{"formula": "YNiB₄", "sg": "I4/mmm, No. 139", "xc": "DFT-r2SCAN", "magnetization M [Bohr magnetons per atom]": 0.0}
{"formula": "Cs2Si2S5", "sg": "P-43m", "xc": "DFT-PBE", "magnetization M [Bohr magnetons per atom]": 0.0}